Computed values

r2SCAN ΔSCF on r2SCAN+rVV10 geometries gives a surface Zr atom (bonded to 6 O, and to O of the adsorbate; 1.5 Å below the adsorbate-free surface's top heavy atom) beside intact adsorbed EtCOOH on hydroxylated monoclinic ZrO2(-111), with 4.5 bridging OH per nm² (coverage 0.75 per nm²) (remark: its lab check passed, but had no case like this; its calibration, in a metal, may not carry over; at best metastable, as a reacted form is lower; a bond of the surface opens; less sure for a transition metal in a compound) a Zr 3d5/2 core ionization energy (relative to the vacuum level of the surface with no adsorbate, calibrated using one experimental peak) of 186.20 eV.